DFT results

Compound  System  Functional  Remark  Result
the aqueous cleavage of the Si-O bond of Si(OH)3-OAs(OH)2 (a cluster model of arsenic-doped oxide) by OH⁻ with N(CH3)4⁺  3 further explicit waters, etchant at 1 mol/L, its parts already together, associative path  ωB97M-V/SMD//B3LYP-D4  this method missed its lab check  ΔG‡ at 25 °C (maximum rise in G from the reactants or any prior minimum) 43.6 kJ/mol; log10 k (Eyring, per bond, k in s⁻¹, 25 °C, 1 M preassociated etchant) 5.2
breaking of the Y-O bond in a cluster model of Y2O3, Y(OH)F(H2O)-OY(OH)2(H2O), by HF with H3O⁺ participation in the aqueous phase  3 further explicit waters, etchant at 1 mol/L, its parts already together, a path on which the metal first binds the new group  r2SCAN-D4/SMD//B3LYP-D4  this method missed its lab check; the metal has fewer neighbors than in many solids, so may react far more easily than its film; the metal may hold too few waters; ωB97M-V's barriers on metals are below measured ones; forms with a further bridge, which can be much lower, were left out  ΔG‡ at 25 °C (maximum rise in G from the reactants or any prior minimum) 37.7 kJ/mol; log10 k (Eyring, per bond, k in s⁻¹, 25 °C, 1 M preassociated etchant) 6.2
Si-Sn bond oxidation in an aqueous medium with H2O2 as the oxidizing agent (SiGeSn represented by a SiH2(OH)-SnH3 cluster)  3 further explicit waters, etchant at 1 mol/L, an alternative to the lowest path found, multistep oxidation  r2SCAN-D4/SMD//B3LYP-D4  this method missed its lab check  ΔG‡ at 25 °C (maximum rise in G from the reactants or any prior minimum) 49.0 kJ/mol
Si-N bond breaking by H2O (H3PO4-assisted, aqueous, Si3N4 cluster model Si(NHSiH3)3-NH2)  3 further explicit waters, etchant at 1 mol/L, an alternative to the lowest path found, associative path  ωB97M-V/SMD//B3LYP-D4  this method missed its lab check; ωB97M-V's Si-N barriers are far below those from measured etch rates  ΔG‡ at 25 °C (maximum rise in G from the reactants or any prior minimum) 34.3 kJ/mol